Task: estimate the derived from AMSET without the carriers' screening of phonons (r2SCAN's bands fitted to HSE06's, with spin-orbit coupling), and from the phonons' Boltzmann equation (r2SCAN) result for CdBeSi$_{2}$As$_{4}$ (I$\bar{4}$).
Answer: peak p-type ZT at 600 K with the lattice thermal conductivity scaled from 300 K 0.218

Task: estimate the derived from AMSET without the carriers' screening of phonons (r2SCAN's bands fitted to HSE06's, with spin-orbit coupling), and from the phonons' Boltzmann equation (r2SCAN) result for kesterite SnBeCu$_{2}$S$_{4}$ (temperature: 300).
Answer: peak p-type ZT at 600 K with the lattice thermal conductivity scaled from 300 K 0.415

Q: What does derived from AMSET without the carriers' screening of phonons (r2SCAN's bands fitted to HSE06's, with spin-orbit coupling), and from the phonons' Boltzmann equation (r2SCAN) give for skutterudite Rh$_{2}$Ge$_{3}$Se$_{3}$?
A: The peak p-type ZT at 600 K with the lattice thermal conductivity scaled from 300 K is 0.131.

Q: What does derived from AMSET without the carriers' screening of phonons (r2SCAN's bands fitted to HSE06's, with spin-orbit coupling), and from the phonons' Boltzmann equation (r2SCAN) give for AgGaSnSe4 (I-4)?
A: The peak p-type ZT at 600 K with the lattice thermal conductivity scaled from 300 K is 0.417.

Task: estimate the derived from AMSET without the carriers' screening of phonons (r2SCAN's bands fitted to HSE06's, with spin-orbit coupling), and from the phonons' Boltzmann equation (r2SCAN+rVV10) result for Be$_{2}$CdSe$_{3}$ (Cmc2$_{1}$) (temperature: 600, bands: hse06, carriers: holes, doping: 19).
Answer: peak p-type ZT at 600 K with the lattice thermal conductivity scaled from 300 K 0.092

Task: estimate the derived from AMSET without the carriers' screening of phonons (r2SCAN's bands fitted to HSE06's, with spin-orbit coupling), and from the phonons' Boltzmann equation (r2SCAN) result for Hg(OH)F (mercury hydroxyfluoride) (P2$_{1}$2$_{1}$2$_{1}$).
Answer: peak p-type ZT at 600 K with the lattice thermal conductivity scaled from 300 K 0.099

Task: estimate the derived from AMSET without the carriers' screening of phonons (r2SCAN's bands fitted to HSE06's, with spin-orbit coupling), and from the phonons' Boltzmann equation (r2SCAN) result for HgMgTe$_{2}$ (R3m).
Answer: peak p-type ZT at 600 K with the lattice thermal conductivity scaled from 300 K 0.398

Q: What does derived from AMSET without the carriers' screening of phonons (r2SCAN's bands fitted to HSE06's, with spin-orbit coupling), and from the phonons' Boltzmann equation (r2SCAN+rVV10) give for Sr4SnN4 (P-1)?
A: The peak p-type ZT at 600 K with the lattice thermal conductivity scaled from 300 K is 0.102.

Q: What does derived from AMSET without the carriers' screening of phonons (r2SCAN's bands fitted to HSE06's, with spin-orbit coupling), and from the phonons' Boltzmann equation (r2SCAN+rVV10) give for InBi$_{3}$Te$_{6}$ (R3m)?
A: The peak p-type ZT at 600 K with the lattice thermal conductivity scaled from 300 K is 0.258.

Q: What does derived from AMSET without the carriers' screening of phonons (r2SCAN's bands fitted to HSE06's, with spin-orbit coupling), and from the phonons' Boltzmann equation (r2SCAN+rVV10) give for Bi$_{2}$S$_{3}$ (bismuth trisulfide) (Pnma)?
A: The peak p-type ZT at 600 K with the lattice thermal conductivity scaled from 300 K is 0.359.

Q: What does derived from AMSET without the carriers' screening of phonons (r2SCAN's bands fitted to HSE06's, with spin-orbit coupling), and from the phonons' Boltzmann equation (r2SCAN+rVV10) give for InBi$_{3}$Se$_{6}$ (R3m)?
A: The peak p-type ZT at 600 K with the lattice thermal conductivity scaled from 300 K is 0.17.

Q: What does derived from AMSET without the carriers' screening of phonons (r2SCAN's bands fitted to HSE06's, with spin-orbit coupling), and from the phonons' Boltzmann equation (r2SCAN+rVV10) give for Mg$_{4}$Se$_{3}$S (R3m)?
A: The peak p-type ZT at 600 K with the lattice thermal conductivity scaled from 300 K is 0.0345.

Task: estimate the derived from AMSET without the carriers' screening of phonons (r2SCAN's bands fitted to HSE06's, with spin-orbit coupling), and from the phonons' Boltzmann equation (r2SCAN) result for GaZn$_{2}$NaTe$_{4}$ (I$\bar{4}$2m).
Answer: peak p-type ZT at 600 K with the lattice thermal conductivity scaled from 300 K 0.485

Q: What does derived from AMSET without the carriers' screening of phonons (r2SCAN's bands fitted to HSE06's, with spin-orbit coupling), and from the phonons' Boltzmann equation (r2SCAN) give for Nb$_{8}$BaO$_{14}$ (Pbam)?
A: The peak p-type ZT at 600 K with the lattice thermal conductivity scaled from 300 K is 0.056.

Q: What does derived from AMSET without the carriers' screening of phonons (r2SCAN's bands fitted to HSE06's, with spin-orbit coupling), and from the phonons' Boltzmann equation (r2SCAN) give for Cu2Ga2Se3S (C2)?
A: The peak p-type ZT at 600 K with the lattice thermal conductivity scaled from 300 K is 0.306.

Task: estimate the derived from AMSET without the carriers' screening of phonons (r2SCAN's bands fitted to HSE06's, with spin-orbit coupling), and from the phonons' Boltzmann equation (r2SCAN+rVV10) result for NbNaSe$_{2}$ (P6$_{3}$/mmc).
Answer: peak p-type ZT at 600 K with the lattice thermal conductivity scaled from 300 K 0.322

Q: What does derived from AMSET without the carriers' screening of phonons (r2SCAN's bands fitted to HSE06's, with spin-orbit coupling), and from the phonons' Boltzmann equation (r2SCAN+rVV10) give for ZnCdTeSe (R3m)?
A: The peak p-type ZT at 600 K with the lattice thermal conductivity scaled from 300 K is 0.152.

Q: What does derived from AMSET without the carriers' screening of phonons (r2SCAN's bands fitted to HSE06's, with spin-orbit coupling), and from the phonons' Boltzmann equation (r2SCAN+rVV10) give for PS$_{2}$ (P2$_{1}$)?
A: The peak p-type ZT at 600 K with the lattice thermal conductivity scaled from 300 K is 0.27.

Task: estimate the derived from AMSET without the carriers' screening of phonons (r2SCAN's bands fitted to HSE06's, with spin-orbit coupling), and from the phonons' Boltzmann equation (r2SCAN+rVV10) result for GaCdCuS$_{3}$ (Cm).
Answer: peak p-type ZT at 600 K with the lattice thermal conductivity scaled from 300 K 0.201

Q: What does derived from AMSET without the carriers' screening of phonons (r2SCAN's bands fitted to HSE06's, with spin-orbit coupling), and from the phonons' Boltzmann equation (r2SCAN) give for Sc$_{2}$YN$_{3}$ (P$\bar{3}$m1)?
A: The peak p-type ZT at 600 K with the lattice thermal conductivity scaled from 300 K is 0.088.

Task: estimate the derived from AMSET without the carriers' screening of phonons (r2SCAN's bands fitted to HSE06's, with spin-orbit coupling), and from the phonons' Boltzmann equation (r2SCAN) result for RhTaO4 (I41md).
Answer: peak p-type ZT at 600 K with the lattice thermal conductivity scaled from 300 K 0.0306

Q: What does derived from AMSET without the carriers' screening of phonons (r2SCAN's bands fitted to HSE06's, with spin-orbit coupling), and from the phonons' Boltzmann equation (r2SCAN+rVV10) give for ThCu$_{2}$Sr$_{2}$Se$_{5}$ (C2/m)?
A: The peak p-type ZT at 600 K with the lattice thermal conductivity scaled from 300 K is 0.314.

Q: What does derived from AMSET without the carriers' screening of phonons (r2SCAN's bands fitted to HSE06's, with spin-orbit coupling), and from the phonons' Boltzmann equation (r2SCAN+rVV10) give for RbSbBrF$_{3}$ (P$\bar{1}$)?
A: The peak p-type ZT at 600 K with the lattice thermal conductivity scaled from 300 K is 0.095.

Task: estimate the derived from AMSET without the carriers' screening of phonons (r2SCAN's bands fitted to HSE06's, with spin-orbit coupling), and from the phonons' Boltzmann equation (r2SCAN+rVV10) result for orthorhombic bismuth triselenide (Pnma).
Answer: peak p-type ZT at 600 K with the lattice thermal conductivity scaled from 300 K 0.57

Q: What does derived from AMSET without the carriers' screening of phonons (r2SCAN's bands fitted to HSE06's, with spin-orbit coupling), and from the phonons' Boltzmann equation (r2SCAN) give for BaSiN$_{2}$ (Cmce)?
A: The peak p-type ZT at 600 K with the lattice thermal conductivity scaled from 300 K is 0.057.

Task: estimate the derived from AMSET without the carriers' screening of phonons (r2SCAN's bands fitted to HSE06's, with spin-orbit coupling), and from the phonons' Boltzmann equation (r2SCAN+rVV10) result for chalcopyrite zinc tin diarsenide.
Answer: peak p-type ZT at 600 K with the lattice thermal conductivity scaled from 300 K 0.241

Task: estimate the derived from AMSET without the carriers' screening of phonons (r2SCAN's bands fitted to HSE06's, with spin-orbit coupling), and from the phonons' Boltzmann equation (r2SCAN+rVV10) result for AuKSe$_{2}$ (P4/mbm).
Answer: peak p-type ZT at 600 K with the lattice thermal conductivity scaled from 300 K 0.264

Q: What does derived from AMSET without the carriers' screening of phonons (r2SCAN's bands fitted to HSE06's, with spin-orbit coupling), and from the phonons' Boltzmann equation (r2SCAN+rVV10) give for Cd$_{5}$SeS$_{4}$ (R3m)?
A: The peak p-type ZT at 600 K with the lattice thermal conductivity scaled from 300 K is 0.058.

Task: estimate the derived from AMSET without the carriers' screening of phonons (r2SCAN's bands fitted to HSE06's, with spin-orbit coupling), and from the phonons' Boltzmann equation (r2SCAN+rVV10) result for BiLuTe$_{3}$ (R3m).
Answer: peak p-type ZT at 600 K with the lattice thermal conductivity scaled from 300 K 0.259

Task: estimate the derived from AMSET without the carriers' screening of phonons (r2SCAN's bands fitted to HSE06's, with spin-orbit coupling), and from the phonons' Boltzmann equation (r2SCAN+rVV10) result for Ge$_{2}$SeS (P2$_{1}$/m).
Answer: peak p-type ZT at 600 K with the lattice thermal conductivity scaled from 300 K 0.453

Task: estimate the derived from AMSET without the carriers' screening of phonons (r2SCAN's bands fitted to HSE06's, with spin-orbit coupling), and from the phonons' Boltzmann equation (r2SCAN) result for SrAlSiN3 (P21).
Answer: peak p-type ZT at 600 K with the lattice thermal conductivity scaled from 300 K 0.0193

Q: What does derived from AMSET without the carriers' screening of phonons (r2SCAN's bands fitted to HSE06's, with spin-orbit coupling), and from the phonons' Boltzmann equation (r2SCAN+rVV10) give for In$_{5}$TlS$_{6}$ (P2$_{1}$/m)?
A: The peak p-type ZT at 600 K with the lattice thermal conductivity scaled from 300 K is 0.352.